Crystal & Space group & System & Method & Remark & Result \\
\hline
loss of neutral SiH$_{3}$ on electron ionization of gaseous SiH$_{3}$(NiPr$_{2}$) to leave a rearranged NiPr$_{2}$⁺ cation and 2 free electrons & - & - & ωB97M-V//ωB97X-D3(BJ) & not checked against measurements & thermodynamic threshold energy at 0 K 8.88 eV \\
wurtzite AlN with Sr on 4.17% of the cation sites and Si on 4.17% of the cation sites & - & stress-free, one quasi-random Al44Sr2Si2N48 cell, single domain & r2SCAN+rVV10 & this method missed its lab check & piezoelectric charge constant d33 5.4 pm/V; piezoelectric charge constant d31 -2.2 pm/V; piezoelectric charge constant d15 -3.4 pm/V; effective piezoelectric coefficient d33,f of a clamped film along c 4.13 pm/V \\
a Si vacancy near the interface of SiO2 on Si(001) (model 3) & - & 8.8 Å into the Si from interface 2, at a site bonded to 4 Si & DFT-HSE06 & one site in one model; this method missed its lab check & Fermi energy relative to the Si VBM at which charge states +1 and 0 are equally stable 0.01 eV; CTL (+1/0) depth below the Si CBM 1.11 eV; (+1/0) charge transition level above the VBM of amorphous SiO$_{2}$ 4.18 eV; E$_{CBM}$(a-SiO$_{2}$) − ε(+1/0) 3.30 eV \\
F_O in amorphous In-Zn oxide (In:Zn = 1:1) & - & - & DFT-HSE06 & a learned potential made the glass; not checked against measurements & standard deviation over sites of the reaction energy for filling the O vacancy from ½F$_{2}$ (charge +2 when empty, +1 when filled, Fermi level at the CBM) 0.33 eV \\
low-density a-InGaZnO$_{4}$ (ρ = 5.24 g/cm³) & - & O atom (bonded to 4 In; 2.92 Å from the defect) at an O vacancy holding two H (charge +2; as one H on metal and a hydroxyl; the missing O was bonded to 2 In and 1 Ga; nearest metals Ga at 1.8 Å, In at 2.3 Å, In at 2.4 Å, Ga at 3.2 Å and In at 3.4 Å) & HSE06 on r2SCAN geometries & such values missed their lab check; a learned potential made the glass & C_Q (e²qQ/h) of ¹⁷O 3.62 MHz \\
zinc-blende SiGe & - & platinum substituting for silicon ($\mathrm{Pt_{Si}}$), alloy with ordered site occupancy, spin-only moment 1 μ_B at charge state +1, 2 μ_B at charge state 0 & HISS & the same atoms are lower as another defect; the spin is unsure & offset ΔQ of the potential energy curve minima for charge states +1 and 0 2.41 amu^½ Å; maximum atomic displacement between charge states +1 and 0 0.10 angstrom \\
monoclinic HfO2 & P21/c & interstitial N, charge 0, spin 1/2, about C1 symmetry, nucleus: O with 4 Hf at 2.16 to 2.25 Å, 2.76 Å from the atom with the most spin & DFT-HSE06 & - & ¹⁷O A$_{iso}$ -14.0 MHz; electron–nuclear dipolar coupling constant T for ¹⁷O (A∥ = A$_{iso}$ + 2T) -4.65 MHz; quadrupolar coupling constant χ of oxygen-17 -0.79 MHz; EFG asymmetry (V$_{xx}$ − V$_{yy}$)/V$_{zz}$ 0.35; Voronoi spin population of the atom 0.028 electrons; integrated s spin density inside the atomic PAW sphere 0.002 electrons \\
bare buckled-dimer Si(100), p(2×2) cell, following HF adsorption to 5.1 × 10¹⁴ molecules cm⁻² & - & 1.18 nm² slab cell & r2SCAN+rVV10 & a rebuilt layer, which a real surface needn't reach & mean Bader charge before modification of surface Si bonded to 1 H of the added atoms -0.02 e; average Bader charge on surface Si atoms with 1 added H, after surface modification 0.76 e; starting mean length of the surviving Si–Si back bonds at surface Si to which 1 added H will be bonded 2.352 angstrom; mean d(Si–Si) of intact back bonds, post-modification, surface Si with 1 added H 2.367 angstrom \\
InAl7N8 & Cm & Ru on Al's site, an ordered alloy, on the 4b site with 4 N neighbours at a mean 1.90 Å & DFT-r2SCAN & - & closest ruthenium–nitrogen distance, charge state +3 1.88 angstrom; Ru off-site displacement, q = +3 0.08 angstrom; closest ruthenium–nitrogen distance, charge state +2 1.90 angstrom; Ru off-site displacement, q = +2 0.11 angstrom; closest ruthenium–nitrogen distance, charge state +1 1.97 angstrom; Ru off-site displacement, q = +1 0.14 angstrom \\
gaseous ZnFCl⁺ & - & doublet, cation of: chlorofluorozinc & ωB97X-D3(BJ) & - & harmonic vibrational frequency of mode 1 of 4 (ascending order) 89 cm^-1; harmonic vibrational frequency of mode 2 of 4 (ascending order) 96 cm^-1; harmonic vibrational frequency of mode 3 of 4 (ascending order) 275 cm^-1; harmonic vibrational frequency of mode 4 of 4 (ascending order) 746 cm^-1 \\
Zr-substituted perovskite SrTiO$_{3}$ (1 Zr on Ti sites per 4 formula units) & - & single-domain (001) film strained to match SrVO$_{3}$, space group P4, pseudocubic frame with a ≤ b, at 0 K and constant strain & DFT-PBEsol & the same calculation in r2SCAN+rVV10 missed its lab check; for one orientation of the dopants; the cell is polar, so this may be a frozen ferroelectric's response; omits the quantum motion that keeps real SrTiO3 non-polar & cross-plane relative permittivity ε$_{r}$ from the D–E chord between ±1 MV/cm 43.8; through-thickness polarization induced by a 1 MV/cm field (polarity with the weaker response) 3.53 μC/cm²; volumetric energy storage density (ESD) at 1 MV/cm across the film thickness in the stiffer bias polarity 1.72 J/cm³ \\
stack of monoclinic HfO2(001) between Ti3AlC(001) electrodes & - & heterointerface 2 & DFT-HSE06 & one small model of the interface; run without spin; this method failed its lab check on electron barriers & hole barrier height from the Fermi level to the oxide VBM 4.82 eV \\
rutile TiO$_{2}$ with 1 Ti replaced by Sr and 1 oxygen vacancy in a supercell of 16 formula units & - & lowest in energy of the arrangements tried, relaxed to σ$_{ij}$ = 0, Cm space group & DD-PBE0 on r2SCAN+rVV10 geometries & not checked against measurements; the rutile cell is partly reconstructed; the rutile cell can't hold a distortion that may lower it & calculated E$_{gap}$ 3.36 eV \\
amorphous phase of In-Ga-Zn-O with 1:3:6 cation stoichiometry & - & Zn atom (with a share of the trapped electrons; neighbours O at 1.94, 1.94 and 2.37 Å; nearest metal Ga at 2.36 Å; 1.82 Å from the defect) at an O vacancy holding one H (charge -1; as H on metal; the missing O was bonded to 2 Ga and 2 Zn; nearest metals Ga at 1.3 Å, Zn at 1.8 Å, Zn at 2.0 Å, Zn at 3.1 Å and Ga at 3.6 Å) & LAK on r2SCAN geometries & such values missed their lab check; a learned potential made the glass; metals trap two of the electrons, and in HSE06 such forms are almost never as stable as charge +1; includes a lasting rearrangement of the glass & QCC C_Q for Zn-67 39.7 MHz; electric-field-gradient (EFG) asymmetry η 0.64 \\
bare NiAl(110) & - & Ti atom (bonded to 4 N, and to 2 Ni of the surface) of intact adsorbed Ti(NMe2)4, coverage 1.08 per nm² & r2SCAN on r2SCAN+rVV10 geometries & - & Ti Bader charge (ground state) 1.95 e; Bader charge of Ti with the core hole (hole charge included) 1.54 e; Bader electron gain ΔN of the adsorbate in response to core ionization (overestimates the transferred charge) 1.12 \\
wurtzite BeO & - & carbon substituting for beryllium ($\mathrm{C_{Be}}$), q = +2, w/o free-carrier scattering, directional avg. & PBEsol (partly with r2SCAN force constants) + T-matrix and Boltzmann transport & the same calculation in r2SCAN missed its lab check on dopants that give free carriers; the defect's scattering is probably a little low & threshold defect concentration (10% decrease in lattice thermal conductivity κ$_{lat}$, 300 K) 7.3e+18 cm⁻³; threshold defect concentration (50% decrease in lattice thermal conductivity κ$_{lat}$, 300 K) 1.1e+20 cm⁻³ \\